First-principles data

We ran PBEsol on the band of the rock of CH3 bonded to O (4 modes per cell) at the reacting site after the step O-Hf(OMe)3* → O-HfH(OMe)2* + H2C=O (earlier: Hf(OMe)4 monomer binds at O-H and loses OMe as MeOH) on hydroxylated (101) face of α-cristobalite SiO2 with 4.9 OH nm⁻² present as single silanols (slab model with a cell area of 1.6 nm²) (remark: not checked against measurements; another conformer than in r2SCAN+rVV10; the product may have lower forms) and found that its infrared intensity (per cell, field normal to the surface) is 5.4 km/mol.